Simulation summary

r2SCAN meta-GGA gives Cu3Zn [I4/mmm] a DOS within ~0.4 eV of EF of 0.272 states/eV per atom.
DFT (PBEsol) gives intermetallic NiCu [C2/m, No. 12] a shortest interatomic contact of 2.434 Å.
HSE06 hybrid DFT gives a neutral strontium vacancy defect (6-fold site) in Sr8In2P (strontium indium phosphide) [P-1, No. 2] (33-atom cell, chemical potentials of the pure elements) (remark: doubtful: it includes the strain energy of another functional's geometry) an E_form of 1.65 eV.
DFT (PBEsol) gives a substitutional silver impurity at the indium site in In2Si2O7 [C2/m, No. 12] (1 in every 6 substituted) a calculated largest gap near EF of 1.892 eV and a calculated gap between the highest occupied and lowest unoccupied levels of 0.298 eV.
DFT (PBEsol) gives a neutral O vacancy (site 2 of 4) in La3TiAl2O9 [Cmmm] (30-atom cell) a DOS within ~0.4 eV of EF of 0.250 states/eV per atom, a spin polarization around the Fermi energy of 32.79 %, a net μ_spin per cell of 1.926 μB and a maximum spin magnetic moment on a single atom of 0.560 μB.
PBEsol+DMFT gives the (010) surface of TaFeGe [Pnma] (3.8 Å film) a largest long-lived d-shell local moment in the paramagnetic state of 0.895 μB, a highest instantaneous on-site magnetic moment of the d electrons of 1.992 μB and a mass enhancement factor of 1.873.
HSE06 hybrid DFT predicts that the (110) surface plane of intermetallic Pt5NiCu4 [P4/mmm, No. 123] (3.8 Å thin film) (remark: doubtful: it includes the strain energy of another functional's geometry) has a γ_surf of 1.90 J/m^2.
HSE06 hybrid DFT gives the (110) surface plane of intermetallic Mn4Co3Ni [P4/mmm, No. 123] (8.0 Å thin film) a calculated energy band gap of 0.00 eV.